First-principles data

According to HSEsol, AgAu$_{2}$Mn(100) (I$\bar{4}$m2, tetragonal) (8.0 Å slab) (remark: doubtful) has a density of states within about 0.2 eV of the Fermi level of 0.340 states/eV per atom and a spin polarisation near the Fermi level of -32.71 %. At the r²SCAN level, Ge substituting for Al (site 2 of 4) in In3GaAl4P8 (P3m1) (1 in 12) shows a substitution energy of 2.12 eV. According to MACE-MPA-0 (machine-learned potential), Cu2ZnGa2S5 (Cm) has a volume of 19.5 Å³ per atom. According to rVV10, Sc2IrAl (Fm-3m) has a density of states within about 0.4 eV of the Fermi level of 0.448 states/eV per atom. At the HISS+SOC level, the (11-20) surface of HgZn4STe4 (R3m) (4.3 Å film) shows an ionization potential of 6.13 eV. According to r²SCAN, substitutional Zr on the Cu site in chalcopyrite GaCuSe$_{2}$ (1 in every 8 substituted) (remark: doubtful: the moment doesn't fit the electron count, so bands are partly filled on this k-mesh) has a net spin moment of the cell of 2.259 μB and a largest spin moment on one atom of 0.961 μB. According to r2SCAN+D3(BJ)-ATM, a neutral Ti vacancy in Mo$_{2}$Ti$_{2}$C$_{3}$ (R$\bar{3}$m, rhombohedral) (28-atom host supercell) has a density of states within about 0.4 eV of the Fermi level of 0.319 states/eV per atom. At the r2SCAN+D3(BJ) level, Te$_{3}$Se$_{4}$ (C2/m, monoclinic) shows a lattice constant a of 12.75 Å, a lattice constant b of 3.868 Å and a lattice constant c of 9.322 Å. According to r2SCAN+SOC, Pb3SnS4 (C2/m) has a calculated band gap of 0.00 eV. According to PBEsol, BiCa$_{8}$As$_{3}$O$_{2}$ (Amm2, orthorhombic) has a hole mass (harmonic mean over directions) of 0.279 m_e and an energy of mixing from Ca4Bi2O and Ca4As2O in the I4/mmm structure of 11.04 meV/atom. At the r²SCAN level, Ti$_{5}$Te$_{4}$(101) (I4/m, tetragonal) (6.9 Å slab) shows a work function of 3.71 eV. At the r2SCAN+SOC level, a neutral La antisite on the Pt site (site 2 of 3) in AlZn$_{3}$Pt$_{4}$La$_{2}$ (P$\bar{4}$m2, tetragonal) (supercell size: 30 atoms, reference: pure elements) (remark: doubtful: it includes the strain energy of another functional's geometry) shows a formation energy of 2.16 eV. According to mBEEF, WSrO$_{4}$(110) (Cmc2$_{1}$, orthorhombic) (11.2 Å slab) (remark: doubtful: it includes the strain energy of another functional's geometry) has a surface energy of 0.45 J/m². At the PBEsol level, Mn substituting for Ti in TiF3 (Pm-3m) (1 in 8) shows a substitution energy of 2.75 eV. According to PET-OMat-S (machine-learned potential), Ag$_{2}$CaSe$_{2}$ (P$\bar{3}$m1, trigonal) has an elastic constant C44 of 20.84 GPa, a Poisson's ratio (Hill average) of 0.325, a longitudinal speed of sound in a polycrystal of 3.673 km/s, a transverse speed of sound in a polycrystal of 1.872 km/s and an elastic Debye temperature of 217.8 K. At the PBEsol level, the (10-10) surface of Co5Pd (P-3m1) (8.8 Å film) shows a density of states within about 0.2 eV of the Fermi level of 1.104 states/eV per atom, a spin polarisation near the Fermi level of -71.55 % and a largest spin moment on one atom of 1.961 μB. According to r²SCAN, a neutral vanadium vacancy in VRbBr$_{3}$ (P6$_{3}$/mmc, hexagonal) (30-atom host supercell) has a mean outward shift of the defect site's first shell of neighbours of 0.284 Å and a largest shift of a host atom of 0.401 Å. At the HLE17 level, Hg$_{2}$Cd$_{3}$S$_{5}$(100) (Imm2, orthorhombic) (8.3 Å slab) shows an electron affinity of 5.40 eV. At the HSE06 level, substitutional Sb on the S site (3-fold site) in CuLaS$_{2}$ (P2$_{1}$/c, monoclinic) (1 in every 16 substituted) shows a calculated widest gap near the Fermi level of 1.399 eV and a calculated gap between filled and empty levels of 0.000 eV. According to r²SCAN, substitutional Ga on the Zn site in ZnSr$_{2}$Sb$_{2}$ (Cmc2$_{1}$, orthorhombic) (1 in every 6 substituted) has a calculated widest gap near the Fermi level of 0.528 eV and a calculated gap between filled and empty levels of 0.000 eV. According to N12-SX, GaAl$_{3}$Ca$_{4}$O$_{10}$ (Cm, monoclinic) has a calculated band gap of 5.11 eV. According to HSE06, ZnBaP(110) (C2/m, monoclinic) (11.7 Å slab) has a calculated band gap of 0.60 eV. According to r²SCAN, substitutional Zr on the Ti site in GaPtTi (P6$_{3}$/mmc, hexagonal) (1 in every 12 substituted) has a lattice constant a of 4.390 Å, a lattice constant c of 5.535 Å, a mean distance from the doped site to its 14 nearest neighbours of 2.914 Å and a change in volume per atom of 1.198 %. At the HSE06 level, an ultrathin sheet of CdPb$_{3}$SSe$_{3}$ (remark: doubtful) shows an electron affinity of 3.18 eV.